Simulation summary

At the DFT (PBEsol) level, RbKSe5 (Cm) (remark: doubtful) shows a static permittivity of 23.2.

At the DFT (PBEsol) level, barium indate (Ima2) (-1% biaxial strain in the (001) plane) (remark: doubtful) shows a static permittivity of 14.9.